DFT results

formula & space group & case & method & remark & result \\
\hline
Ba$_{4}$HfO$_{12}$TiZr$_{2}$ & I4mm & - & r²SCAN & - & volume 14.2 Å³/atom \\
SnGeSTe & R3m & (11-20) surface, 8.3 Å film & r²SCAN+rVV10 & doubtful: it includes the strain energy of another functional's geometry & surface energy 0.31 J/m2 \\
SSe$_{3}$SnZr & Cm & ultrathin sheet, 2L & LDA & doubtful & work function 6.04 eV \\
AlAsGaSb(11-20) & R3m & 8.3 Å thick film & r²SCAN & - & ionization potential 5.14 eV \\